Computed values

Crystal, Case, Theory, Remark, EB(Al 2p3/2) − EB(substrate Al 2p3/2) [eV]
clean (0001) face of Al₂O₃ in the alpha phase, "Al atom (bonded to C and 2 Cl, and to 3 O of the surface) of intact adsorbed AlMeCl2, areal coverage of 0.73 per square nanometer", PBEsol ΔSCF on r2SCAN+rVV10 geometries, "its lab check passed, but had no case like this", 1.57
bare (101̄0) face of AlN, "surface Al atom (bonded to 3 N, and to C of the adsorbate; 0.1 Å above the adsorbate-free surface's top heavy atom) beside reacted AlEt3 (split into C4H10Al (on Al and N) and C2H5 (on Al)), areal coverage of 1.08 per square nanometer", HSE06 ΔSCF on r2SCAN+rVV10 geometries, "its lab check passed, but had no case like this; other products may be lower", -0.02